Compound & Symmetry & Method & Result \\
\hline
ZrAuSn & Pnma & DFT-r2SCAN & lattice parameter a 6.747 Å; unit-cell edge length b 4.525 Å; length of lattice vector c 8.154 Å; volumetric mass density 10.86 g/cc; mean NN distance 2.807 Å; shortest distance between gold and a neighbouring atom 2.694 Å \\
Cd3HgS2Te2 & Pmm2 & Stillinger-Weber (force field) & cell volume per atom 29.1 Å3/atom \\